ordered CdSe$_{0.25}$S$_{0.75}$ (Amm2) / r2SCAN meta-GGA / mixing energy relative to CdSe and CdS in the P42/mnm structure: 4.475 meV atom⁻¹